Simulation summary

Formula; Symmetry; Case; Functional; Remark; Result
LaPtIrGe2; I-4m2; -; N12; -; formation energy from the elements -0.87 eV/atom
MgCdS2; Cm; -; DFT (r2SCAN); -; "a-axis length 13.53 Å; length of lattice vector b 4.084 Å; lattice parameter c 7.051 Å; density ρ 3.478 g cm⁻³; average nearest-neighbor distance 2.472 Å; cell angle beta (conventional cell) 100.1 °"
HfTi3Mo2Pt2; I4mm; -; r²SCAN+SOC; -; computed VBM–CBM gap 0.00 eV
CaMn2As2; P-3m1; -; DFT (PBEsol); not the ground state; cell volume per atom 18.1 Å3/atom
Ni5Ge; P2/m; -; hybrid DFT (HSE06); -; "spin polarization around the Fermi energy -4.46 %; maximum local spin moment 0.796 Bohr magnetons"
CsRb3Sb2F10; Amm2; -; DFT (r2SCAN); -; mean separation ⟨d⟩ between cesium and its 5 closest neighbors 2.906 Å
Al2PSb; R-3m; -; DFT (LDA); doubtful: it includes the strain energy of another functional's geometry; formation energy from the elements -0.19 eV/atom
CsRb3Se2; P-4m2; in the CsRb3S2 lattice; hybrid DFT (HSE06); -; computed VBM–CBM gap 2.73 eV
YNiP; P6_3/mmc; -; TPSS; -; formation energy from the elements -1.24 eV/atom
B2PAs; P-4m2; -; hybrid DFT (HSE06); without LO-TO splitting; highest optical phonon frequency at Γ 785 1/cm
SrLu2Se4; Fd-3m; -; MACE-MPA-0 (machine-learned potential); -; lowest optical phonon frequency at Γ (imaginary shown as negative) 42.54 1/cm
Be5MgS4Te2; P3m1; -; DFT (PBEsol); -; "density ρ 3.466 g cm⁻³; average nearest-neighbor distance 2.195 Å; a-axis length 3.696 Å; lattice parameter c 18.34 Å; ⟨d⟩ from the Be site to its 4 NNs 2.256 Å"